First-principles data

| compound | space group | system | experiment | method | computed Eg [eV] |
|---|---|---|---|---|---|
| InRhO3 | Pnma | - | - | HISS | 3.29 |
| Mg2B | P-3m1 | (11-20) surface, 7.8 Å film | - | HSE | 0.00 |
| Au4Ag3 | Immm | (010) surface, 10.2 Å thick layer | - | HSE | 0.00 |
| TiNbSi4 | C2/m | (110) surface, 10.2 Å film | - | HSEsol | 0.00 |
| V5Cr4 | I4/mmm | (110) surface, 12.3 Å thick layer | - | HSEsol | 0.00 |
| MgZn4SeS4 | Cm | - | - | rMGGAC | 2.89 |
| Ca5Se4Te | I4/m | - | - | HSE | 2.82 |
| NbAu2 | Cmmm | - | - | r²SCAN | 0.00 |
| RbAgF2 | R-3m | (10-10) surface, 4.7 Å thick layer | - | HSE | 3.51 |
| Pd4AuCu | - | (110) film, about 12 Å thick, with Ag for the outermost Au | - | AM05 | 0.00 |
| Ba2AgO4 | I4/mmm | - | - | r²SCAN+rVV10 | 0.00 |
| WIr2Al | P4/mmm | (110) surface, 6.0 Å thick layer | - | r²SCAN+SOC | 0.00 |
| HgAlGa3Sb4Te | Pm | - | - | HSE | 0.73 |
| CaNi2Ga2 | P4/nmm | (100) surface, 8.2 Å thick layer | - | HSE | 0.00 |
| ZrS2 | P2_1/m | (100) surface, 19.2 Å thick layer | bulk ZrS2 (P-3m1): band gap = 1.82 eV | HISS | 2.39 |
| SiC | R3m | - | SiC (4H, P63mc): band gap = 3.23 eV (indirect) | HSE | 2.26 |
| Ge6TeSe5 | Cm | - | - | rev-vdW-DF2 | 0.37 |
| Ag3AsSe4 | Pmn2_1 | (100) surface, 11.9 Å thick layer | - | r²SCAN | 0.74 |
| CsRbH2Br4 | I422 | - | - | GGA-PBEsol | 4.44 |
| 2H-AgAlO2 | - | (10-10) surface, 10.0 Å thick layer | bulk AgAlO2 (β, cristobalite type): band gap = 2.83 eV | r²SCAN | 1.51 |
| Cd3Se2Te | Imm2 | - | - | HISS | 1.64 |
| Zn2Sn2AsP2Sb | P1 | - | - | HSE | 0.89 |
| BaPdGe3 | I4mm | - | - | HSE12s | 0.00 |
| RhPt2Ni2Al5 | - | (110) film, about 8 Å thick (on the ordered crystal's own axes), with Ir for the outermost Pt | - | HSE | 0.00 |